Computed values

amorphous HfO2, reaction Hf-O + H2S → Hf-SH + H-O of one molecule with one Hf-O bond, at one 2.48 Å bond picked as typical, with the attacked Hf bonded to 7 O, and the leaving O to 3 Hf at angles of 96° and 138° to the bond, in the product
functional: r²SCAN+rVV10
remark: a learned potential made the glass; other bonds change too; the molecule falls apart with no barrier; the attacked bond doesn't fully break
distance from the attacked Hf to the leaving O: 2.98 Å
distance from the attacked Hf to the molecule's S: 2.66 Å
distance from the molecule's S to the transferred H: 2.50 Å
distance from the leaving O to the transferred H: 0.98 Å

amorphous Hf2Si2O5N2, reaction Hf-O + H2 → Hf-H + H-O of one molecule with one Hf-O bond, at one 2.11 Å bond picked as typical, with the attacked Hf bonded to 4 O and 2 N, and the leaving O to 1 Si and 2 Hf at angles of 97° and 100° to the bond, in the product
functional: r²SCAN+rVV10
remark: a learned potential made the glass; other bonds change too; the search may have missed a lower form
distance from the attacked Hf to the leaving O: 3.32 Å
distance from the attacked Hf to the molecule's attacking H: 1.90 Å
distance from the molecule's attacking H to the transferred H: 1.82 Å
distance from the leaving O to the transferred H: 0.99 Å